We ran RPBE on Cl diffusion along the coherent interface of Ir(111) with Ru(0001) (surface cell ratio 1:1, misorientation 0°, Ru strain ε1 = 0.5%, ε2 = 0.5%) (remark: the same calculation in r2SCAN missed its lab check; an idealized interface) and found that its Cl–V pair migration energy along [-101] (Ir sites) is 2.93 eV and its Cl–V pair migration energy along [1-21] (Ir sites) is 2.93 eV.
We ran RPBE on Cl interfacial diffusion along the coincidence boundary between Ir(111) and 3C-SiC(111) terminated by Si (commensurate 4:3 interface supercell, rotated 30°, SiC strained 1.9%/1.9%) (remark: the same calculation in r2SCAN missed its lab check; an idealized interface) and found that its Cl–V pair migration energy along [-101] (Ir sites) is 3.45 eV and its Cl–V pair migration energy along [1-21] (Ir sites) is 3.45 eV.